DFT results

| Compound | Case | Method | Result |
|---|---|---|---|
| 2H-molybdenum(IV) selenide | interstitial Ar | HSE06 | Ar–Se nearest-neighbour bond length for charge 0 2.76 Å |
| alpha-arsenic(III) selenide | interstitial Ar | r2SCAN+rVV10 | Ar–Se nearest-neighbour bond length for charge 0 3.01 Å; Ar–As nearest-neighbour bond length for charge -2 2.89 Å |